Simulation summary

When In<sub>5</sub>AlP<sub>4</sub>As<sub>2</sub> (Cm, no. 8) is calculated with DFT (PBEsol) (remark: doubtful), the relative permittivity ε<sub>r</sub> (electronic contribution, averaged over directions) is 11.73 and the mean long-wavelength refractive index is 3.425.

We ran DFT (PBEsol) on AlP (R-3m) and found that its C<sub>33</sub> is 176.4 GPa, its C<sub>44</sub> is 32.20 GPa, its Poisson's ratio ν<sub>H</sub> in the Hill approximation is 0.273, its Vickers hardness (empirical model) is 6.229 GPa, its polycrystalline longitudinal sound velocity is 7.630 km/s and its transverse acoustic velocity v<sub>T</sub> in polycrystalline form is 4.266 km/s. Experiment gives AlP (zincblende, F-43m) a Vickers hardness of 9.4 GPa.

We ran DFT (r2SCAN) on GeBiSb3Te7 (P3m1) (remark: doubtful: the gap is so narrow that the bands may be inverted) and found that its average electron effective mass is 0.07 m_0.

When Ga<sub>2</sub>S<sub>2</sub>Te (I4<sub>1</sub>md, no. 109) (biaxial ε<sub>∥</sub> = +2.4%, (001) plane) is calculated with HSE06@PBE, the calculated band-gap energy is 2.93 eV.

We ran DFT (PBE) on Li<sub>2</sub>TaNbO<sub>6</sub> (Pmm2, no. 25) and found that its G<sub>VRH</sub> is 62.69 GPa, its Hill-averaged Young's modulus is 159.9 GPa, its Poisson's ratio ν<sub>H</sub> in the Hill approximation is 0.275, its polycrystalline longitudinal sound velocity is 6.360 km/s and its transverse acoustic velocity v<sub>T</sub> in polycrystalline form is 3.541 km/s.

We ran rSCAN on PbSi2C2Sn (P3m1) (-3.6% uniaxial strain along [0001]) and found that its average DOS within approximately ±0.4 eV of the Fermi level is 0.237 states/eV per atom.

When a freestanding sheet of Zr<sub>2</sub>S<sub>3</sub>Se (biaxially strained in plane by -0.8%) is calculated with PET-OMat-S+D3(BJ) (machine-learned potential), the elastic strain energy is 1.475 meV atom⁻¹ and the average in-plane stress (tensile positive) is -0.812 N/m.

We ran PBE+U on Mn<sub>2</sub>NbVO<sub>7</sub> (Ima2, no. 46) and found that its net magnetic moment μ is 0.00 μ_B/atom.